Sn (I4_1/amd) (β-tin-type (A5) structure, tensile loading along [001] with all remaining stresses relaxed to zero) was studied in DFT (r2SCAN), where its distance between the Sn-Sn neighbours that the load stretches most (at 0% tensile strain) equals 3.192 Å, its distance between the Sn-Sn neighbours that the load stretches most (at 1% tensile strain) equals 3.224 Å and its distance between the Sn-Sn neighbours that the load stretches most (at 2.5% tensile strain) equals 3.271 Å.